optB88-vdW//rev-vdW-DF2 predicts that the reaction Mo(CH2CHCH2)Cp(CO)2* → Mo(CH2CHCH)Cp(CO)2* + H* on Mo(110) precovered with 1.7 (Cp) per nm² (1.75 nm² cell) (remark: the same calculation in rev-vdW-DF2 missed its lab check on clean surfaces' barriers; no saddle, as the path falls straight to the products) has a highest energy on the proposed pathway, relative to the vapour-phase reactant of -4.63 eV.

optB88-vdW//rev-vdW-DF2 gives SiH3OC(CH3)(CHC(CH3)(O))* → SiH2OC(CH3)(CHC(CH3)(O))* + H* on Ru(10-15) (remark: the same calculation in rev-vdW-DF2 missed its lab check; it probably has a faster way to split; no saddle, as the path falls straight to the products; a reactant or product has no intact minimum) a highest energy on the proposed pathway, relative to the vapour-phase reactant of -1.63 eV.

optB88-vdW//rev-vdW-DF2 gives dissociation of adsorbed C2H2 into 2 adsorbed CH on Ir(111) at a C precoverage of 3.9 nm⁻² (1.03 nm² cell) (remark: the same calculation in rev-vdW-DF2 missed its lab check on clean surfaces' barriers; the search may have missed a lower arrangement of the layer; the barrier may be far too high, as the top wasn't joined to the reactant; any barrier to entering the layer is left out; no saddle, as the path falls straight to the products) a highest energy on the proposed pathway, relative to the vapour-phase reactant of -1.50 eV.

RPBE//rev-vdW-DF2 gives the reaction H2O2* → 2 OH* on W(110) (remark: no saddle, as the path falls straight to the products; a reactant or product has no intact minimum) a highest energy on the proposed pathway, relative to the vapour-phase reactant of -1.68 eV.